First-principles data

When a shorted capacitor of polar (Pca21) Hf0.5Zr0.5O2 (111) between Ru(0001) electrodes (6 cation planes thick, ordered alloy, hcp Ru strained to fit the film, abrupt single-domain model, polarization counted from cubic fluorite, with 1/2 O removed and 1/2 F added for each outermost cation at its top interface, at the top electrode) is calculated with TASK on r2SCAN+rVV10 geometries (remark: the same calculation in r2SCAN+rVV10 missed its lab check; includes any change in the interface's bonding), the electron barrier with polarization pointing away from the electrode minus that with it pointing toward the electrode is -0.32 eV.
We ran LDA on r2SCAN+rVV10 geometries on (0001)-oriented wurtzite GaN between short-circuited oxygen-terminated IrO$_{2}$(101) electrodes (8 cation layers, rutile IrO$_{2}$ strained to match the film, single-domain state) (remark: the same calculation in r2SCAN+rVV10 missed its lab check; the electrode is strained by up to 5.6%; an interface reacted; includes any change in the interface's bonding) and found that its electron barrier with polarization pointing away from the electrode minus that with it pointing toward the electrode is -0.59 eV.
When a shorted FeCAP made of (001)-oriented Pca21 ZrO$_{2}$ and Ag(111) electrodes (monodomain ferroelectric 8 cation layers thick, fcc Ag strained to be commensurate with it, sharp interfaces, zero of polarization at cubic fluorite) is calculated with TASK on r2SCAN+rVV10 geometries (remark: the same calculation in r2SCAN+rVV10 missed its lab check; the electrode is strained by up to 5.3%; includes any change in the interface's bonding), the electron barrier with polarization pointing away from the electrode minus that with it pointing toward the electrode is 0.06 eV.
We ran PBEsol with a finer k-mesh on r2SCAN+rVV10 geometries on a shorted capacitor of wurtzite Al0.67Sc0.33N (0001) between Pt(111) electrodes (8 cation planes thick, ordered alloy with zigzag chains of the rarer cation, fcc Pt strained to fit the film, abrupt single-domain model, with 1/3 N removed for each outermost cation at its top interface, at the top electrode) (remark: the same calculation in r2SCAN+rVV10 missed its lab check; a band edge may be pinned at the Fermi level; includes any change in the interface's bonding) and found that its electron barrier with polarization pointing away from the electrode minus that with it pointing toward the electrode is 1.21 eV.